{"formula": "outward diffusion of B at the Si/Ti-terminated C54-TiSi₂(131) surface", "case": "a < b < c, areal density 1.4 B nm⁻², outward hop from the lowest-energy site no deeper than 2.15 Å to the lowest-energy on-surface site", "xc": "rev-vdW-DF2 + harmonic transition-state theory", "remark": "not checked against measurements; the saddle leads to a state with a displaced host atom", "log10 of the rate constant in s⁻¹ (200 °C)": 5.7, "log10 of the rate constant in s⁻¹ (300 °C)": 6.9, "log10 of the rate constant in s⁻¹ (400 °C)": 7.9}
{"formula": "adsorbate-free Ir (111) facet", "case": "N atom (bonded to 2 C and Hf, and to Ir of the surface; one of 2 alike) of intact adsorbed Hf(NEtMe)4, adsorbed at an areal density of 0.63/nm²", "xc": "PBEsol ΔSCF on r2SCAN+rVV10 geometries", "remark": "its lab check passed, but had no case like this", "core-level N 1s binding energy (from the Fermi level, calibrated to one measured line) [eV]": 398.11}
{"formula": "Rh(CH₂CHCH₂)₃* dissociation into Rh(CH₂CHCH₂)₂* and CH₂CHCH₂* on Rh(100)", "xc": "optB88-vdW//rev-vdW-DF2", "remark": "this method puts whole depositions too far uphill; a bond is so stretched that an adsorbate may be little more than its pieces", "reaction energy (each species adsorbed separately) [eV]": -0.69}
{"formula": "breaking of the Si-Si bond in SiH₂(NH₂)-SiH₃ by HF₂⁻ in water (silicon-rich nitride modelled as a cluster)", "case": "3 extra explicit H2O, [etchant] = 1 M, associative pathway", "xc": "DLPNO-CCSD(T)/CBS//B3LYP-D4 plus ωB97M-V/SMD solvation", "remark": "this method missed its lab check", "Gibbs energy barrier at 25 °C (largest rise from the reactants or any minimum reached first) [kJ/mol]": 46.8, "log10 of the Eyring rate per bond in s⁻¹ (25 °C, 1 mol/L of etchant)": 4.6}
{"formula": "gaseous TiCl4(py)⁻", "case": "doublet, anion of: tetrachloro(pyridine)titanium", "xc": "ωB97X-D3(BJ)", "zero-point energy [eV]": 2.618}
{"formula": "iridium silicide IrSi", "sg": "Pnma, No. 62", "case": "Sᵢ migration, kick-out path with S replacing lattice Si, fastest axis [001], S₂ pressure of 1 bar, dilute limit, compound formation neglected", "xc": "r2SCAN+rVV10 + harmonic transition-state theory on rescaled r2SCAN geometries and vibrations", "remark": "not checked against measurements; one saddle of the network is mostly a move of host atoms, with an assumed prefactor", "log10 of the permeability in atoms/(m s) (100 °C)": -37.5, "log10 of the permeability in atoms/(m s) (400 °C)": -13.1, "log10 of the permeability in atoms/(m s) (800 °C)": -1.7}
{"formula": "α-cristobalite SiO2(101) with 4.9 single silanols per nm²", "case": "band of the O-H stretch of weakly hydrogen-bonded OH bonded to Si (the lower in wavenumber of 2 such; one mode per cell) at the reacting site before the step O-H* + SiH3(NiPr2) → O-SiH3* + HNiPr2, 1.6 nm² cell", "xc": "GGA-PBEsol", "remark": "not checked against measurements", "infrared intensity (per cell, field normal to the surface) [km/mol]": 15}
{"formula": "amorphous CaMgSi2O6", "case": "reaction Si-O + NH3 → Si-NH2 + H-O of one molecule with one Si-O bond, at one 1.65 Å bond picked for a low product, with the attacked Si bonded to 4 O, and the leaving O to 1 Si and 2 Mg at angles of 113° and 125° to the bond", "xc": "r2SCAN on r2SCAN+rVV10 geometries", "remark": "barely checked against measurements; a learned potential made the glass; probably about 0.2 eV too low, to judge by coupled cluster on molecules; the search is unsure in glasses with a metal", "transition-state energy (relative to the free gas and the empty glass) [eV]": 2.39}
{"formula": "4H-SiC", "sg": "P63mc", "case": "Al on Si's site next to B on C's site, 4H polytype, charge +1, spin 1/2, on the hexagonal site of Si and the quasi-cubic site of C, about Cs symmetry, nucleus: Si with 3 C at 1.87 to 1.90 Å and 1 B at 1.93 Å, 1.93 Å from the atom with the most spin", "xc": "r2SCAN on HSE06 geometries", "remark": "this charge is never the stable one; probably depends on the cell's size; a mean over unlike nuclei or directions", "net spin on the atom (in its Voronoi cell) [electrons]": 0.000}
{"formula": "Co_i in amorphous GeSe", "case": "charge state +3, EF at midgap, averaged over the lowest-energy site of each cell", "xc": "r2SCAN+rVV10 on r2SCAN geometries", "remark": "not checked against measurements; a learned potential made the glass", "solution energy (against bulk Co) [eV]": 0.66, "solution energy (against a free Co atom) [eV]": -4.23}
{"formula": "substitutional N on the O site in amorphous Ga-Zn-O (Ga:Zn = 1:2)", "case": "EF = E_CBM, μ referenced to ½N₂ and ½O₂", "xc": "r²SCAN", "remark": "a learned potential made the glass; not checked against measurements, and a related check on crystals missed", "standard deviation over sites of the formation energy (charge +1) [eV]": 0.47, "standard deviation over sites of the formation energy (charge -1) [eV]": 0.31}
{"formula": "I transfer to the surface (SiH₂I₂* → SiH₂I* + I*) on the Si-terminated NiSi₂(111) slab with a preadsorbed Ni layer of 15.6 atoms nm⁻²", "case": "supercell area of 1.15 nm²", "xc": "rev-vdW-DF2", "remark": "this method missed its lab check on clean surfaces' barriers", "reverse activation barrier from the separately adsorbed products [eV]": 0.78, "energy of the transition state relative to the gas-phase reactant [eV]": -2.59}
{"formula": "bare Si(111) reconstructed 2×2 with adatoms and rest atoms", "case": "C atom (in C5H7O2; bonded to 3 H and C; one of 2 alike) of reacted acetylacetone (enol) (split into C5H7O2 (on Si) and H (on Si)), adsorbed at an areal density of 0.65/nm²", "xc": "r2SCAN on r2SCAN+rVV10 geometries", "remark": "the real surface's full reconstruction is left out; other products may be lower", "Bader charge of C (ground state) [e]": 0.00, "range of the initial-state C 1s shifts over the like atoms (highest less lowest) [eV]": 0.28}
{"formula": "bare (010)-oriented β-Ga₂O₃ surface", "case": "F atom (bonded to C; F-C 1.33 Å; one of 3 alike) of intact adsorbed hexafluoroacetylacetone (enol), adsorbed at an areal density of 0.73/nm²", "xc": "HSE06 ΔSCF on r2SCAN+rVV10 geometries", "remark": "its lab check passed, but had no case like this; the surface is metastable, as it has a lower form; at best metastable, as a reacted form is lower; a bond of the surface opens", "core-level F 1s binding energy (from the vacuum level of the adsorbate-free surface, calibrated to one measured line) [eV]": 693.81}
{"formula": "second intermediate in the aqueous cleavage of the Si-Si bond of SiHF2-SiH3 (a cluster model of silicon) by F⁻ with NH4⁺", "case": "3 further explicit waters, etchant at 1 mol/L, its parts already together, associative path; at this point: with the bond broken and a new group on the center", "xc": "B3LYP-D4/C-PCM", "Si-Si distance (bond to the leaving group) [Å]": 6.003, "Si-O distance (new bond) [Å]": 1.725, "angle between the new bond and the bond to the leaving group [degrees]": 14}
{"formula": "elementary step CH₃CH₂CH₂CH₃* → CH₃CH₂CH₂CH₂* + H* at the Al/Ru-terminated (110) surface of RuAl", "xc": "rev-vdW-DF2", "C-H distance in the transition state (breaking bond) [Å]": 1.57, "magnitude of the transition state's imaginary frequency (rigid slab) [cm-1]": 917, "net Bader charge on the adsorbate in the transition state [e]": -0.20, "zero-point correction to the forward barrier [eV]": -0.13}
{"formula": "A-La₂O₃", "case": "N(O)–N(O), charge -1, spin 1/2, on the O site with 6 La at a mean 2.73 Å and the O site with 4 La at a mean 2.39 Å, about Cs symmetry, nucleus: La with 6 O at 2.37 to 2.80 Å and 1 N at 2.74 Å, 2.74 Å from the atom with the most spin", "xc": "r2SCAN on HSE06 geometries", "remark": "this charge is never the stable one", "net spin on the atom (in its Voronoi cell) [electrons]": -0.006}
{"formula": "titanium silicide TiSi", "sg": "Pnma, No. 62", "case": "Sᵢ defect, most favorable position, S surrounded by 4 Ti and 4 Si atoms, with respect to S in gaseous S₂", "xc": "r²SCAN", "remark": "not checked against measurements", "solution energy (without zero-point energy) [eV]": 2.43, "solution energy (with zero-point energy) [eV]": 2.47}
{"formula": "amorphous InGaO_x (In/Ga = 2/1)", "case": "In atom (bonded to 5 O; to 6 O without the defect; 3.99 Å from the defect) at an O vacancy (charge +2; the missing O was bonded to 2 In and 2 Ga; nearest metals In at 2.1 Å, Ga at 2.2 Å, In at 2.2 Å, Ga at 2.5 Å and Ga at 3.7 Å)", "xc": "r²SCAN", "remark": "not checked against measurements; a learned potential made the glass; without the cell's charged background, about 0.2 eV higher per unit of positive charge; with the core hole its sign may differ", "initial-state In 1s binding-energy shift (relative to its element's mean in the defect-free film) [eV]": 0.53, "initial-state In 1s binding-energy shift (relative to the same atom without the defect) [eV]": -0.01}
{"formula": "dicobalt hexacarbonyl tert-butylacetylene adsorbed on bare rutile SnO2(110)", "case": "coverage 0.78 per nm², intact", "xc": "RPBE-D3//r2SCAN+rVV10", "remark": "not checked against measurements; depends on the slab's thickness", "adsorption energy (negative if bound) [eV]": -0.91}
{"formula": "bixbyite In2O3", "sg": "Ia-3", "case": "Hf on In's site next to interstitial O, charge 0, spin 1/2, on the In site with 6 O at a mean 2.19 Å, about C1 symmetry, nucleus: In with 6 O at 2.12 to 2.27 Å, 2.58 Å from the atom with the most spin", "xc": "HSE", "remark": "this charge is never the stable one", "net spin on the atom (in its Voronoi cell) [electrons]": 0.002, "net s spin on the atom (in its PAW sphere) [electrons]": -0.003, "net p spin on the atom (in its PAW sphere) [electrons]": -0.001, "net d spin on the atom (in its PAW sphere) [electrons]": 0.003}
{"formula": "inward migration of atomic boron at the (110) surface of niobium", "case": "B areal density 1.6 nm⁻², initial state: most stable surface site, final state: most stable subsurface site no deeper than 2.15 Å", "xc": "rev-vdW-DF2", "remark": "not checked against measurements", "overall barrier (without zero-point energy) [eV]": 0.64, "zero-point correction to the barrier [eV]": -0.02, "rate prefactor (300 °C) [s⁻¹]": 5.4e+12}
{"formula": "one F atom on free-standing graphene with a six-atom hole (one ring) whose 6 rim atoms each carry one F", "case": "at the maximum of the minimum-energy path through the sheet", "xc": "HSE06-D3(BJ) on r2SCAN+rVV10 geometries", "remark": "changing places with one of the sheet's atoms may be far easier; changing places with one of the sheet's atoms is probably far easier; the spin state depends on the k-mesh", "net spin moment [μB]": 1}
{"formula": "Ir in place of one Al atom 2.9 Å below the Al-terminated NiAl(100) surface", "xc": "BEEF-vdW on rescaled rev-vdW-DF2 geometries", "remark": "the same calculation in rev-vdW-DF2 missed its lab check on pure metals; the clean slab may be magnetic", "substitution energy (Ir taken from solid Ir, Al returned to solid Al) [eV]": 0.74}